[PBE] ordered Mo0.2W0.8 (space group C2/m): crystallographic density Dx = 17.15 g cm⁻³, mean nearest-neighbour (NN) spacing = 2.753 Å, lattice parameter along the a axis = 13.12 Å, cell parameter along the b axis = 4.496 Å, lattice constant c = 2.755 Å, conventional unit cell angle β = 98.02 deg
[SevenNet-0 (machine-learned potential)] Ba2PdHgO4 (space group P4/mmm) (remark: without LO-TO splitting): highest optical phonon frequency at Γ = 576 cm⁻¹